DFT results

cubic BAs, iron at an interstitial site, +1 charge state with 3 unpaired e⁻ by r2SCAN meta-GGA (remark: rough, as its electronic state depends on the k-points) => Fe–As distance (4th to 6th nearest As atoms) 2.52 Å, bond-stretching force constant k between Fe and its 4th through 6th closest As atoms 4.6 eV/Å²